{"compound": "Cu₂InAlO₄", "space_group": "#164", "method": "AMSET without the carriers' screening of phonons (r²SCAN's bands fitted to HSE06's, with spin-orbit coupling)", "ratio of POP to total scattering rate for holes in the pristine crystal at T = 600 K [%]": 90, "best-to-worst-axis S²σ ratio at 600 K from AMSET, at the hole concentration that maximises the best-axis S²σ": 8.8, "AMSET best-axis power factor S²σ at optimal hole doping at 600 K [μW/(cm K²)]": 21.6, "p-type conductivity at p = 10¹⁹ cm⁻³ and 600 K (AMSET) [S/cm]": 3, "hole mobility at p = 10¹⁹ cm⁻³ and 600 K (AMSET) [cm² V⁻¹ s⁻¹]": 2}
{"compound": "CuInSnS4", "space_group": "Imma", "method": "AMSET without the carriers' screening of phonons (r²SCAN's bands fitted to HSE06's, with spin-orbit coupling)", "ratio of POP to total scattering rate for holes in the pristine crystal at T = 600 K [%]": 94, "best-to-worst-axis S²σ ratio at 600 K from AMSET, at the hole concentration that maximises the best-axis S²σ": 1.2, "AMSET best-axis power factor S²σ at optimal hole doping at 600 K [μW/(cm K²)]": 27.0, "p-type conductivity at p = 10¹⁹ cm⁻³ and 600 K (AMSET) [S/cm]": 9, "hole mobility at p = 10¹⁹ cm⁻³ and 600 K (AMSET) [cm² V⁻¹ s⁻¹]": 5}